Computed values

Crystal; Functional; Remark; Hole barrier from the lower sheet into the upper [eV]
HfSe₃/ZrNCl van der Waals heterostructure; r²SCAN+rVV10 with HSE06 band edges; this method failed a lab check: barrier for holes; -1.74
GeS/MgPSe₃ van der Waals heterostructure; r²SCAN+rVV10 with HSE06 band edges; this method failed a lab check: barrier for holes; -1.12
Ca(OH)₂/PtTeSe van der Waals heterostructure; r²SCAN+rVV10 with HSE06 band edges; this method failed a lab check: barrier for holes; 0.602
GeI2 on PbI2; r²SCAN+rVV10 with HSE06 band edges; this method failed a lab check: barrier for holes; -0.535
MoSi₂N₄/WTe₂ van der Waals heterostructure; r²SCAN+rVV10 with HSE06 band edges; this method failed a lab check: barrier for holes; 1.31
MoₓW₁₋ₓSe₂ (x = 0.5)/WSeTe van der Waals heterostructure; r²SCAN+rVV10 with HSE06 band edges; this method failed a lab check: barrier for holes; 0.718
GeI2 on PbFI; r²SCAN+rVV10 with HSE06 band edges; this method failed a lab check: barrier for holes; -0.673
CdPSe₃/WSeTe van der Waals heterostructure; r²SCAN+rVV10 with HSE06 band edges; this method failed a lab check: barrier for holes; 1.57
MoTeSe/PdSe₂ van der Waals heterostructure; r²SCAN+rVV10 with HSE06 band edges; this method failed a lab check: barrier for holes; -0.178
MoₓW₁₋ₓSe₂ (x = 0.5)/WS₂ van der Waals heterostructure; r²SCAN+rVV10 with HSE06 band edges; this method failed a lab check: barrier for holes; -0.399
antimonene on ZrNCl; r²SCAN+rVV10 with HSE06 band edges; this method failed a lab check: barrier for holes; -2.58